Computed values

ordered Mo0.5W0.5Se0.25Te1.75 [No. 6], periodic 1/1 multilayer by rev-vdW-DF2 -> E_form -0.20 eV per atom
In2AlAs2Sb [No. 156] by DFT (PBE) (remark: doubtful: it includes the strain energy of another functional's geometry) -> E_form -0.22 eV per atom
Bi2Te3, two-dimensional (2D) nanosheet, bilayer, 180° twist, Te on top of Te by DFT-LDA -> calculated bandgap 0.71 eV
AlGaN2 [Pmn21], 4 + 4 superlattice by DFT (PBE) -> calculated bandgap 2.30 eV
LaThZn4 [No. 51], periodic 2/2 multilayer by r2SCAN meta-GGA -> mean separation ⟨d⟩ between lanthanum and its 14 closest neighbors 3.276 Å
K2PtSe2 [No. 71] by DFT-LDA -> E_form -0.93 eV per atom
WSiGe [No. 123], periodic 1/1 multilayer by WC -> density of electronic states g(E) within roughly 0.4 eV on either side of the Fermi level 0.217 states/eV per atom
ordered CsSn0.5Ge0.5Br3 [No. 123], periodic 1/1 multilayer by DFT-LDA (remark: doubtful: it includes the strain energy of another functional's geometry) -> E_form -1.42 eV per atom